Simulation summary

- (2×2)-O/Ru(0001) (0.25 ML, hcp hollow), surface Ru atom (bonded to 9 Ru, and to I of the adsorbate; 1.2 Å below the adsorbate-free surface's top heavy atom; one of 2 alike) beside intact adsorbed HfI4, coverage 0.99 × 10¹⁴ cm⁻²: RPBE ΔSCF on r2SCAN+rVV10 geometries (remark: its lab check passed, but had no case like this; partly dissociated, with a bond stretched by over 18%; a bond of the surface opens) core-level Ru 3d5/2 binding energy (from the Fermi level, calibrated to one measured line) 279.60 eV, core-level Ru 3d5/2 binding-energy shift (relative to the substrate's own line) -0.40 eV
- RuAl(110) (clean surface), surface Ru atom (bonded to 6 Al and 4 Ru, and to O and Mo of the adsorbate; level with the adsorbate-free surface's top heavy atom) beside intact adsorbed MoO2Cl2, coverage 1.00 × 10¹⁴ cm⁻²: RPBE ΔSCF on r2SCAN+rVV10 geometries (remark: its lab check passed, but had no case like this; partly dissociated, with a bond stretched by over 18%; its calibration, in a metal, may not carry over; at best metastable, as a reacted form is lower) core-level Ru 3d5/2 binding energy (from the Fermi level, calibrated to one measured line) 279.23 eV